DFT results

| Compound | Symmetry | System | Method | Remark | Result |
|---|---|---|---|---|---|
| reaction Ru(Me-amd)2(CO)2(g) + SiH3N(CH3)2(g) → RuSi(s) + 2 CH3NCCH2(g) + CH3NCH2(g) + 2 HCN(g) + 2 CO(g) + 5 H2(g) | - | Me-amd: N,N'-dimethylacetamidinate | ωB97M(2) with measured sublimation enthalpies and rev-vdW-DF2's formation energy of the solid | the same calculation in ωB97M-V missed its lab check | heat of reaction at 298 K (ΔH) 7.57 eV |
| wurtzite GaN | - | Ni in an interstitial position, charge +2, spin 1, about C3v symmetry, nucleus: Ga with 4 N at 1.91 to 2.01 Å and 1 Ni at 2.63 Å, 2.63 Å from the atom with the most spin, mean of 3 alike | r²SCAN on HSE06 geometries | - | ∫(ρ↑ − ρ↓) dV over the atom's Voronoi cell -0.002 electrons |
| MoOCl4 | P-1, No. 2 | - | RPBE//rev-vdW-DF2 | not checked against measurements; has imaginary modes | ΔfH at 298 K (harmonic) from Mo(s), O2(g) at 1 bar and Cl2(g) at 1 bar -0.998 eV/atom |
| pseudomorphic Co on Fe(100) | - | 2 monolayers | r²SCAN+rVV10 | - | electronic work function (EWF) 4.15 eV; d_min between first-ML atoms and substrate Fe 2.49 Å; Bader partial charge per atom in the first layer -0.14 e; abs(ms) per atom in the topmost layer, Hirshfeld partitioning 2.01 μB; surface d-band center vs. EF, top layer -1.72 eV |
| amorphous In-Ga-Zn-O (In:Ga:Zn = 3:1:1) | - | O atom (bonded to 2 In and 1 Ga; 2.84 Å from the defect) at an O vacancy holding two H (charge 0; as two H on metals; the missing O was bonded to 1 In and 3 Zn; nearest metals Zn at 1.9 Å, Zn at 2.1 Å, In at 2.1 Å, Zn at 2.8 Å and Zn at 3.3 Å) | LAK on r²SCAN geometries | such values missed their lab check; a learned potential made the glass | ¹⁷O quadrupole coupling C_Q (eQV_zz/h) 2.91 MHz |
| a-Ga-Zn-O (cation ratio Ga:Zn = 5:1) | - | O atom (bonded to 3 Ga; 3.96 Å from the defect) at an O vacancy (charge 0; the missing O was bonded to 2 Ga and 2 Zn; nearest metals Zn at 1.6 Å, Ga at 1.6 Å, Zn at 2.2 Å, Ga at 2.3 Å and Ga at 3.2 Å) | LAK on r²SCAN geometries | such values missed their lab check; a learned potential made the glass | ¹⁷O quadrupole coupling C_Q (eQV_zz/h) 5.38 MHz |
| AlH2I adsorbed on Al-terminated RuAl(100) | - | - | RPBE//rev-vdW-DF2 | the same calculation in rev-vdW-DF2 missed its lab check on binding energies | adsorption free energy in the harmonic approximation at 200 °C and 10 Pa -0.63 eV; adsorption free energy in the harmonic approximation at 300 °C and 10 Pa -0.36 eV; adsorption free energy in the harmonic approximation at 400 °C and 10 Pa -0.08 eV |
| Sc-doped antipolar orthorhombic Pbca ZrO2 with 6.25% Sc on the cation sites and 1.56% charge-compensating O vacancies on the O sites | - | film constrained in plane to the (001) net of the polar phase, biaxially strained by -3%, own lowest-energy orientation, alloy modeled by one Zr30Sc2O63 SQS | GGA-PBEsol | not checked against measurements | relative energy with respect to the ferroelectric Pca2_1 film -77.2 meV per formula unit |
| asymmetric 50.1° grain boundary (2 -3 0)/(-2 8 -7) (Σ39) in fcc Al | - | - | PBEsol + Landauer transport | the same calculation in r2SCAN missed its lab check; a lower structure may exist | area-normalized resistance 0.369 fΩ m²; average electron reflection coefficient, incident from the (2 -3 0) grain 35.2 %; average electron reflection coefficient, incident from the (-2 8 -7) grain 34.8 %; specific Landauer conductance (per unit area) 0.9493 ×10¹⁵ S/m² |
| a-In-Zn-O (cation ratio In:Zn = 1:3) | - | Zn atom (bonded to 5 O; 3.76 Å from the defect) at an O vacancy (charge +2; the missing O was bonded to 2 In and 2 Zn; nearest metals In at 1.6 Å, Zn at 2.8 Å, In at 2.8 Å, Zn at 3.2 Å and Zn at 3.2 Å) | HSE06 on r²SCAN geometries | such values missed their lab check; a learned potential made the glass; includes a lasting rearrangement of the glass | C_Q (e²qQ/h) of ⁶⁷Zn 17.6 MHz |
| palladium at the coincidence-lattice interface of copper (111) with the tantalum-terminated (0001) face of WC-type TaN | - | Γ = 1/0.66 atoms/nm², 4:3 interface supercell, twisted by 30°, TaN lattice strained -0.6% and -0.6% | r2SCAN meta-GGA | this method missed its lab check; an idealized interface, with no sites tried inside the TaN; the host has moments that may be an artifact; the conductor would break within itself first | Δ(2γ_int) per solute atom in the Rice-Wang model, solute on the Cu fracture surface (negative = embrittling) -0.01 eV; W_sep(segregated) − W_sep(clean), solute on the Cu free surface 0.00 J/m² |
| HfO2 (Pca2₁) doped with Ti at 6.25% of the cation sublattice | - | film orientation (001), biaxial strain +2%, alloy model: one Hf30Ti2O64 SQS, domain state: single, tensor axes: 1 = long axis, 3 = P direction from the fluorite reference | r2SCAN meta-GGA | not checked against measurements | piezoelectric stress constant e33 -2.28 C/m²; piezoelectric stress constant e31 -4.40 C/m²; piezoelectric stress constant e32 -2.27 C/m²; piezoelectric stress constant e15 -0.91 C/m²; piezoelectric stress constant e24 0.37 C/m² |
| the gas-phase dissociative ionization e⁻ + PtBr2 → PtBr + Br⁺ + 2 e⁻ | - | - | B2GP-PLYP-D3(BJ)//ωB97X-D3(BJ) | not checked against measurements | thermochemical threshold at 0 K 14.73 eV |
| Pt_6/WC(0001)-W (clean surface, W-terminated) | - | no chemical reaction with the support | RPBE | the same calculation in r2SCAN+rVV10 missed its lab check; a larger cell may hold a lower, longer shape | energy of the heaped or upright form less the flat-lying form 1.44 eV |
| TaC | Fm-3m, No. 225 | Si substituting for Ta | RPBE on r²SCAN geometries | not checked against measurements | dissolution energy of Si with elemental bulk Si and Ta as reference states 3.30 eV |
| aqueous Si-N scission with F⁻ as the etching species (Si(CH3)(OH)2-NHSiH3 cluster for SiCN) | - | associative pathway, 3 additional explicit waters, etchant concentration 1 mol/L | PBE0-D3(BJ)/SMD//B3LYP-D4 | this method missed its lab check | G_rel of the reactant complex (RC) at 25 °C, with the infinitely separated reactants set to zero 17.6 kJ mol⁻¹; ΔG_TS1 relative to the sum of the isolated reactants (Si–F bond making, T = 25 °C) 60.0 kJ mol⁻¹; ΔG(INT1, adduct) at 25 °C relative to separated reactants 52.8 kJ mol⁻¹; G(TS2) − G(separated reactants) for H transfer at 25 °C 74.8 kJ mol⁻¹; Gibbs free energy change from the separated reactants to the second intermediate, an adduct, at 25 °C 69.2 kJ mol⁻¹; relative Gibbs energy of the post-reaction complex (25 °C, separated reactants as zero) -2.6 kJ mol⁻¹ |
| monoclinic ZrO2 | - | O monovacancy, charge -1, spin 1/2, on the O site with 4 Zr at a mean 2.21 Å, about C1 symmetry, nucleus: Zr with 6 O at 2.07 to 2.26 Å, 3.43 Å from the atom with the most spin | HSE06 hybrid DFT | not checked against measurements | ⁹¹Zr quadrupole coupling constant CQ -33.8 MHz; η 0.19 |
| amorphous In-Ga-Zn-O (In:Ga:Zn = 1:2:1) | - | In atom (bonded to 5 O; 2.66 Å from the defect) at interstitial H (charge -1; as a hydroxyl; nearest metals Ga at 2.5 Å, Ga at 2.6 Å, Ga at 2.6 Å, In at 2.7 Å and Ga at 3.4 Å) | r2SCAN meta-GGA | such values missed their lab check, which had only other elements; a learned potential made the glass; metals trap two of the electrons, and in HSE06 such forms are almost never as stable as charge +1; includes a lasting rearrangement of the glass; the sign means little, as η is near 1 | ¹¹⁵In nuclear quadrupole coupling constant (C_Q) -142 MHz; quadrupole asymmetry parameter η 0.98 |
| polar orthorhombic (Pca21) Hf0.5Zr0.5O2 with Lu on 6.25% of the cation sites and compensating vacancies on 1.56% of the O sites | - | (111) film at 0% biaxial strain, one quasi-random Hf15Zr15Lu2O63 cell, single domain, axis 1 the long one and 3 along the polarization as counted from fluorite | GGA-PBEsol | not checked against measurements | C44 80 GPa; C55 79 GPa; C66 114 GPa |
| 4H-SiC | P6_3mc, No. 186 | vacancy–P defect pair (V_Si–P_Si), lowest-energy structure on the migration pathway | HSE06 hybrid DFT | a rival form or path lies close; the supercell may bias an open shell's anisotropy; not checked against measurements | lowest principal value of the defect elastic dipole, q = -2, Fermi energy at the valence-band maximum (expansion positive) -4.4 eV; elastic dipole tensor, middle principal component, q = -2, EF at VBM, positive if the defect expands the lattice 3.1 eV; highest principal component of the elastic dipole tensor, P_max (charge state -2, Fermi level at the valence band maximum, positive for expansion of the host) 7.0 eV |
| aqueous-phase Si–N bond scission by F⁻/NH4⁺ in the SiN_x model cluster Si(NH2)3-N(SiH3)2 | - | associative route in 1 M pre-associated etchant with 3 extra explicit solvent waters | ωB97M-V/C-PCM//B3LYP-D4 | this method missed its lab check; the change with temperature is unreliable; probably overstates the barrier, as another protonated group would leave first; ωB97M-V's Si-N barriers are far below those from measured etch rates | log10 k (Eyring, per bond, k in s⁻¹, 80 °C, 1 M preassociated etchant) 1.9 |
| surface reaction C6H6(ads) + O(ads) → cyclo[CCHCHCHCHCH](ads) + OH(ads) on Ru(0001) | - | - | RPBE//rev-vdW-DF2 | - | activation energy Ea (reference: reactants adsorbed separately) 1.84 eV |
| densified non-crystalline SiO2 | - | one Ar atom, closest guest–host pair Ar···O at 2.53 Å, in one cell's bottleneck, bounded by a ring of 10 Si plus 10 O and centred 1.99 Å from the nearest atom of the glass without the guest | transition-state theory on r²SCAN+rVV10 | not checked against measurements; the glass is a bond-switching model; uncertain by an order of magnitude or more; a real film may be far more permeable | common logarithm of that cell's permeation coefficient in mol/(m s Pa) for a dilute gas at 25 °C -53.9; common logarithm of that cell's permeation coefficient in mol/(m s Pa) for a dilute gas at 200 °C -39.3; common logarithm of that cell's permeation coefficient in mol/(m s Pa) for a dilute gas at 400 °C -31.8; common logarithm of that cell's permeation coefficient in mol/(m s Pa) for a dilute gas at 900 °C -24.3 |
| gaseous SiMe3(iPr) | - | name: isopropyltrimethylsilane | ωB97X-D3(BJ) | - | center-to-ligand d_min(Si–C) 1.876 Å; maximum centre-to-ligand Si–C distance 1.887 Å; C-Si-C bond angle (min.) 109 degrees; θ_max(C–Si–C) 110 degrees |